O1 P1 Ru1 Y1 (P4/nmm), V(O)⁰ defect, 32 atoms/cell by DFT-PBEsol -> N(E) within ~0.4 eV of E_F 0.281 states/eV per atom
Al3 Pt4 Si1 Sr2 (C222), Pb(Al) defect (4-fold site), site fraction 1/9 by r2SCAN-L -> N(E) within ~0.4 eV of E_F 0.453 states/eV per atom